- InGaZnO$_4$ (R3m) containing 1.4×10²¹ cm⁻³ of Te_Ga defects (11.1% of Ga sites), crystalline, Ga and Zn in distinct layers, ordered neutral dopants, lattice constants fixed at pristine r2SCAN values, dopant site symmetry m, SOC neglected: HSE06 on r2SCAN geometries (remark: not checked against measurements; another form is close in energy, and other methods may prefer it) mean energy of the minority-spin Te p level in the conduction band (above the valence band edge) 3.80 eV, bottom of the minority-spin Te p level in the conduction band (above the valence band edge) 3.73 eV, top of the minority-spin Te p level in the conduction band (above the valence band edge) 3.84 eV, filling of the minority-spin Te p level in the conduction band 0.0 %, share on Te of the minority-spin Te p level in the conduction band 50 %